DFT results

compound & space group & method & lowest optical phonon frequency at Γ (imaginary shown as negative) [cm^-1] \\
\hline
Mg2MnI6 & No. 162 & rVV10 & 55.20 \\
Ag7Cu3 & No. 123 & PBEsol & 40.88 \\
Au2CuIn & No. 139 & PBEsol & 67.33 \\
Mo2Se3Te & No. 12 & PET-OMat-S+D3(BJ) (machine-learned potential) & 23.24 \\
Hf2PtSi2 & No. 127 & PET-OMat-S (machine-learned potential) & 63.99 \\
Y3ZnGa2 & No. 123 & SevenNet-l3i5 (machine-learned potential) & 64.75 \\
ZrTi3V2C6 & No. 12 & PBEsol & 175.5 \\
CrMnRuSb & No. 216 & PET-OMat-S (machine-learned potential) & 180.2 \\
Ta10Nb3 & P-1 & PBEsol & 75.16 \\
SrZnO2 & R-3m & vdW-DF-cx & 116.4 \\
Pt4ZnAl3 & No. 139 & PET-MAD-S 1.6 (machine-learned potential) & 49.44 \\
Ag3Cu2 & No. 166 & EAM (force field) & 47.04 \\
Ti2Pt2InBi & No. 122 & PBEsol & 66.49 \\
Ru2AlP & Cmcm & PBEsol & 90.21 \\
ReSeTe & No. 216 & MACE-MPA-0 (machine-learned potential) & 61.48 \\
VWMo2Si8 & No. 35 & PBEsol & 122.1 \\